DFT results

Formula; Space group; Case; Method; Remark; Result
EuMgAl3; I-4m2; -; HSE06 hybrid DFT; -; volume 23 Å³/atom
Fe3N2; R-3c; 120-degree spin ordering; DFT (PBEsol); -; "lattice constant a 4.740 Å; lattice constant c 12.98 Å; density 7.716 g/cm³; mean distance to the nearest neighbour 1.852 Å"
AgAlSiO4; I-4; -; HSEsol; -; volume 13 Å³/atom
KGaGeO4; I-4; ordered, space group I-4, 33% unlike pairs; vdW-DF2; doubtful: it includes the strain energy of another functional's geometry; formation energy -1.9 eV/atom
Cs3Rb2AuBiSb; R3m; -; HSE06 hybrid DFT; doubtful; hole mass (harmonic mean over directions) 0.997 m_e
ordered Si0.5Ge0.5; P6_3mc; -; r2SCAN meta-GGA; -; elastic Debye temperature 477.7 K
ZrTeBrI; R3m; -; PET-OMat-S+D3(BJ) (machine-learned potential); doubtful: the cell is unstable against strain in DFT; "elastic constant C11 49.62 GPa; elastic constant C12 82.79 GPa; elastic constant C13 14.49 GPa; elastic constant C33 26.54 GPa; elastic constant C44 7.24 GPa"
HfSn2SSe5; P3m1; +1.5% [1-100] uniaxial strain, lateral dimensions fixed; HSE06+D3; -; "mean distance to the nearest neighbour 2.658 Å; shortest distance from Se to its first shell of neighbours 2.681 Å; longest distance from Se to its first shell of neighbours 2.706 Å"
InGaAl3P5; R3m; -; GFN1-xTB (tight binding); -; volume 23 Å³/atom
BaScLiSSe2; Cmcm; -; rSCAN; doubtful: it includes the strain energy of another functional's geometry; formation energy -2.1 eV/atom
BN; Fmm2; shear strain of +4.5% between the [100] and [010] directions; TASK; -; mean electron effective mass 0.46 m_e
Mn3FePt2; P4/mmm; -; MACE-MPA-0 (machine-learned potential); without LO-TO splitting; highest zone-center phonon frequency 232 cm-1
GeClI; Pnma; -; GLLB-SC; doubtful; hole mass (harmonic mean over directions) 0.909 m_e
C6H4BrNO2; P1; external pressure of 2 GPa; HSE06+D3; -; volume 11 Å³/atom
Pd2AuCuSn4; P-3m1; -; DFT (PBEsol); doubtful; density of states within about 0.2 eV of the Fermi level 0.377 states/eV per atom
BaRuPtO6; P-31c; -; DFT (PBEsol); -; formation energy -1.4 eV/atom